Calculated properties

## N out-diffusion at the stepped Mo(321) surface, 1.8 N/nm², most stable site at 2.15–4.3 Å depth → most stable site at depth ≤ 2.15 Å
rev-vdW-DF2 + harmonic transition-state theory results
lg(k/s⁻¹) at 200 °C: 3.0
lg(k/s⁻¹) at 300 °C: 4.7
lg(k/s⁻¹) at 400 °C: 5.9

## the gas-phase reaction SiH3CH3 → SiHCH3 + H2
transition-state theory on r2SCAN-D4//PBE0-D3(BJ) with Lindemann falloff results
remark: the same calculation in ωB97M-V missed its lab check on main-group rates; the saddle lies below the separated products
log10 of the rate constant in s⁻¹ at 300 °C in 100 Pa of N₂: -7.9